| Crystal | Symmetry | Case | Theory | Result |
|---|---|---|---|---|
| cubic FeMgPtRh(110) surface | F-43m | film 6.4 angstroms in thickness | hybrid DFT (HSE06) | magnetic moment per atom 1.10 μB per atom |
| rhombohedral AuBaO$_{2}$(11-20) surface | R-3m | film 8.4 angstroms in thickness | DFT (PBEsol) | DOS within ~0.2 eV of E$_{F}$ 1.557 states/eV per atom |
| monoclinic Ba$_{5}$Bi$_{5}$Ga$_{2}$(110) surface | C2/m | film 13.4 angstroms in thickness | HISS | work function 3.14 eV |
| AgCd2AlO4 | I-42m | (100) surface, 5.1 Å film | DFT (r2SCAN) | ionisation energy 6.36 eV |